| crystal | space group | system | method | remark | equilibrium activation energy of diffusion by Nb vacancies, from its most stable site (Nb-rich) [eV] | equilibrium activation energy of diffusion by Nb vacancies, from its most stable site (N-rich) [eV] |
|---|---|---|---|---|---|---|
| tetragonal N₃Nb₄ | I4/mmm, tetragonal | solute Zn atoms, element-rich limits at μi = μi(pure element) or where a vacancy formation energy reaches zero, other compounds neglected | r²SCAN | this method missed its lab check | 5.04 | 3.41 |